According to r2SCAN+rVV10, MoF6/hydroxylated m-HfO2(-111), OH density 2.3 nm⁻² terminal and 2.3 nm⁻² bridging (coverage 0.76 × 10¹⁴ cm⁻², molecular state) (remark: partly dissociated, with a bond stretched by over 18%) has a deformation energy of the substrate of 3.16 eV, an adsorbate strain energy (distortion/interaction analysis) of 5.47 eV, an interaction energy between the distorted adsorbate and distorted surface of -11.43 eV and an E_ads,nl (nonlocal dispersion part of the adsorption energy) of -0.55 eV.
At the r2SCAN+rVV10 level, BCl3 adsorbed on bare bixbyite-structured In2O3(111) (coverage 0.56 × 10¹⁴ cm⁻², molecular state) (remark: at best metastable, as a reacted form is lower in r2SCAN+rVV10) shows a deformation energy of the substrate of 0.68 eV, an adsorbate strain energy (distortion/interaction analysis) of 2.30 eV, an interaction energy between the distorted adsorbate and distorted surface of -5.56 eV, an E_ads,nl (nonlocal dispersion part of the adsorption energy) of -0.40 eV, an adsorption-induced change in zero-point energy of 0.03 eV and a highest harmonic ν̃ of the adsorbate of 1050 cm-1.
According to r2SCAN+rVV10, ZrCl4 adsorbate on a substrate-free MoS2 monolayer (coverage 0.72 × 10¹⁴ cm⁻², molecular state) has a deformation energy of the substrate of 0.00 eV, an adsorbate strain energy (distortion/interaction analysis) of 0.01 eV, an interaction energy between the distorted adsorbate and distorted surface of -0.45 eV, an E_ads,nl (nonlocal dispersion part of the adsorption energy) of -0.34 eV, an adsorption-induced change in zero-point energy of 0.01 eV and a highest harmonic ν̃ of the adsorbate of 421 cm-1.
At the r2SCAN+rVV10 level, CH3F adsorbed on bare α-Al2O3(0001) (coverage 0.73 per nm², intact) shows a deformation energy of the substrate of 0.20 eV, an adsorbate strain energy (distortion/interaction analysis) of 0.08 eV, an interaction energy between the distorted adsorbate and distorted surface of -1.36 eV, an E_ads,nl (nonlocal dispersion part of the adsorption energy) of -0.16 eV, an adsorption-induced change in zero-point energy of 0.05 eV and a highest harmonic ν̃ of the adsorbate of 3206 cm-1.
At the r2SCAN+rVV10 level, SiF2 on hydroxylated monoclinic ZrO2(-111) with 4.5 bridging OH per nm² (coverage 0.75 × 10¹⁴ cm⁻², molecular state) (remark: a bond of the surface opens) shows a deformation energy of the substrate of 1.45 eV, an adsorbate strain energy (distortion/interaction analysis) of 0.24 eV, an interaction energy between the distorted adsorbate and distorted surface of -3.96 eV, an E_ads,nl (nonlocal dispersion part of the adsorption energy) of -0.23 eV, an adsorption-induced change in zero-point energy of 0.07 eV and a highest harmonic ν̃ of the adsorbate of 773 cm-1.
At the r2SCAN+rVV10 level, HfI4 on a-Si3N4 with 4.3 NH2 and 4.3 NH per nm² (coverage 0.86 × 10¹⁴ cm⁻², molecular state) (remark: one small patch, and a learned potential made the glass; the surface is metastable, as it has a lower form; at best metastable, as a reacted form is lower in r2SCAN+rVV10) shows a deformation energy of the substrate of 0.91 eV, an adsorbate strain energy (distortion/interaction analysis) of 2.69 eV, an interaction energy between the distorted adsorbate and distorted surface of -5.54 eV, an E_ads,nl (nonlocal dispersion part of the adsorption energy) of -0.75 eV, an adsorption-induced change in zero-point energy of 0.02 eV and a highest harmonic ν̃ of the adsorbate of 185 cm-1.
At the r2SCAN+rVV10 level, CoCp2 adsorbed on α-cristobalite SiO2(101) with 2.4 OSiMe3 and 2.4 OH per nm² (coverage 0.61 per nm², intact) (remark: distant slab atoms move, so it may depend on the cell's size; one of several forms of this termination) shows a deformation energy of the substrate of 0.04 eV, an adsorbate strain energy (distortion/interaction analysis) of 0.01 eV, an interaction energy between the distorted adsorbate and distorted surface of -0.50 eV and an E_ads,nl (nonlocal dispersion part of the adsorption energy) of -0.35 eV.
According to r2SCAN+rVV10, GaEt3 adsorbed on hydroxylated β-Ga2O3(010), with 5.8 terminal OH and 5.8 bridging OH per nm² (coverage 0.73 × 10¹⁴ cm⁻², molecular state) has a deformation energy of the substrate of 0.17 eV, an adsorbate strain energy (distortion/interaction analysis) of 0.20 eV, an interaction energy between the distorted adsorbate and distorted surface of -1.70 eV and an E_ads,nl (nonlocal dispersion part of the adsorption energy) of -0.61 eV.
According to r2SCAN+rVV10, CoCp(CO)2 adsorbed on bare TiN(100) (coverage 0.86 × 10¹⁴ cm⁻², molecular state) (remark: partly dissociated, with a bond stretched by over 18%) has a deformation energy of the substrate of 0.87 eV, an adsorbate strain energy (distortion/interaction analysis) of 3.97 eV, an interaction energy between the distorted adsorbate and distorted surface of -6.64 eV and an E_ads,nl (nonlocal dispersion part of the adsorption energy) of -0.72 eV.
According to r2SCAN+rVV10, adsorbed NO on a hydroxylated wurtzite ZnO(10-10) slab with 3.0 terminal OH, 3.0 bridging OH and 3.0 H2O per square nanometre (coverage 0.75 × 10¹⁴ cm⁻², molecular state) has a deformation energy of the substrate of 0.01 eV, an adsorbate strain energy (distortion/interaction analysis) of 0.00 eV, an interaction energy between the distorted adsorbate and distorted surface of -0.26 eV, an E_ads,nl (nonlocal dispersion part of the adsorption energy) of -0.13 eV, an adsorption-induced change in zero-point energy of 0.03 eV and a highest harmonic ν̃ of the adsorbate of 1930 cm-1.
At the r2SCAN+rVV10 level, MeOH adsorbed on 4H-SiC(0001), with one OH on each top Si atom (coverage 1.02 × 10¹⁴ cm⁻², molecular state) (remark: an idealized termination) shows a deformation energy of the substrate of 0.26 eV, an adsorbate strain energy (distortion/interaction analysis) of 0.01 eV, an interaction energy between the distorted adsorbate and distorted surface of -0.79 eV, an E_ads,nl (nonlocal dispersion part of the adsorption energy) of -0.15 eV, an adsorption-induced change in zero-point energy of 0.07 eV and a highest harmonic ν̃ of the adsorbate of 3587 cm-1.
According to r2SCAN+rVV10, NH3/a-InGaZnO4, clean amorphous surface (coverage 0.86 × 10¹⁴ cm⁻², molecular state) (remark: one small patch, and a learned potential made the glass) has a deformation energy of the substrate of 0.33 eV, an adsorbate strain energy (distortion/interaction analysis) of 0.02 eV, an interaction energy between the distorted adsorbate and distorted surface of -2.00 eV, an E_ads,nl (nonlocal dispersion part of the adsorption energy) of -0.12 eV, an adsorption-induced change in zero-point energy of 0.12 eV and a highest harmonic ν̃ of the adsorbate of 3567 cm-1.
According to r2SCAN+rVV10, phenol adsorbed on bare Rh(111) (coverage 1.01 × 10¹⁴ cm⁻², molecular state) has a deformation energy of the substrate of 0.29 eV, an adsorbate strain energy (distortion/interaction analysis) of 1.41 eV, an interaction energy between the distorted adsorbate and distorted surface of -4.58 eV and an E_ads,nl (nonlocal dispersion part of the adsorption energy) of -0.79 eV.
According to r2SCAN+rVV10, SiH2I2 on the 2×1 reconstructed Ge(100) surface terminated by one H per dimer atom (coverage 0.78 × 10¹⁴ cm⁻², molecular state) has a deformation energy of the substrate of 0.01 eV, an adsorbate strain energy (distortion/interaction analysis) of 0.00 eV, an interaction energy between the distorted adsorbate and distorted surface of -0.42 eV, an E_ads,nl (nonlocal dispersion part of the adsorption energy) of -0.33 eV, an adsorption-induced change in zero-point energy of 0.01 eV and a highest harmonic ν̃ of the adsorbate of 2258 cm-1.
At the r2SCAN+rVV10 level, H2S adsorbate on a substrate-free MoSe2 monolayer (coverage 0.66 × 10¹⁴ cm⁻², molecular state) shows a deformation energy of the substrate of 0.00 eV, an adsorbate strain energy (distortion/interaction analysis) of 0.00 eV, an interaction energy between the distorted adsorbate and distorted surface of -0.16 eV, an E_ads,nl (nonlocal dispersion part of the adsorption energy) of -0.11 eV, an adsorption-induced change in zero-point energy of 0.03 eV and a highest harmonic ν̃ of the adsorbate of 2693 cm-1.
At the r2SCAN+rVV10 level, GaCl3 on the 2×1 reconstructed Si(100) surface terminated by one Cl per dimer atom (coverage 0.85 × 10¹⁴ cm⁻², molecular state) shows a deformation energy of the substrate of 0.03 eV, an adsorbate strain energy (distortion/interaction analysis) of 0.05 eV, an interaction energy between the distorted adsorbate and distorted surface of -0.49 eV, an E_ads,nl (nonlocal dispersion part of the adsorption energy) of -0.25 eV, an adsorption-induced change in zero-point energy of 0.01 eV and a highest harmonic ν̃ of the adsorbate of 451 cm-1.